DFT results

| crystal | system | theory | remark | result |
|---|---|---|---|---|
| isolated neutral Rh–Hg atom pair | lowest electronic state found, head-on collision, vs. center-of-mass energy | scalar-relativistic ωB97M-V | not checked against measurements | distance of closest approach r$_0$ at E = 1 eV 2.126 Å; distance of closest approach r$_0$ at E = 3 eV 1.994 Å; distance of closest approach r$_0$ at E = 10 eV 1.771 Å; distance of closest approach r$_0$ at E = 30 eV 1.529 Å; distance of closest approach r$_0$ at E = 100 eV 1.244 Å; distance of closest approach r$_0$ at E = 300 eV 0.989 Å |
| isolated neutral Sr–La atom pair | lowest electronic state found, head-on collision, vs. center-of-mass energy | scalar-relativistic ωB97M-V | not checked against measurements | distance of closest approach r$_0$ at E = 1000 eV 0.703 Å; distance of closest approach r$_0$ at E = 3000 eV 0.4997 Å |